Simulation summary

W in place of one Ta atom 0.6 Å below the N-terminated ε-TaN(10-11) surface by r²SCAN+rVV10 on rescaled rev-vdW-DF2 geometries (remark: the same calculation in rev-vdW-DF2 missed its lab check on pure metals) => substitutional formation energy E_form (W supplied by solid tungsten, Ta removed to solid tantalum) 1.73 eV, segregation energy E_seg with respect to the same type of site at a depth of 3.7 Å (negative if this site is favoured) -0.66 eV
Ta-substituted NiAl(100) (Al-terminated, one Al → Ta, site depth 2.9 Å) by rev-vdW-DF2 (remark: this method missed its lab check on pure metals; the clean slab may be magnetic) => substitutional formation energy E_form (Ta supplied by solid tantalum, Al removed to solid aluminum) 1.30 eV
Mo substituting for one Si atom at a depth of 1.6 Å in Ni/Si-terminated NiSi(010), b < a < c setting by BEEF-vdW on rescaled rev-vdW-DF2 geometries (remark: the same calculation in rev-vdW-DF2 missed its lab check on pure metals; a host atom moved far off its site; metastable, as a structure with a displaced host atom lies lower) => substitutional formation energy E_form (Mo supplied by solid molybdenum, Si removed to solid silicon) 1.48 eV, segregation energy E_seg with respect to the same type of site at a depth of 5.0 Å (negative if this site is favoured) -1.31 eV
one Br atom replacing an Ti atom in the topmost plane of the C54-TiSi₂(131) surface terminated by both Si and Ti, shortest axis a, longest axis c, bromine relaxes out of the lattice site by r²SCAN+rVV10 on rescaled rev-vdW-DF2 geometries (remark: the same calculation in rev-vdW-DF2 missed its lab check on pure metals; metastable, as the impurity lies lower away from the site) => substitution energy ΔE_sub (Br source: HBr gas minus 0.5 H₂, Ti sink: solid Ti) 0.45 eV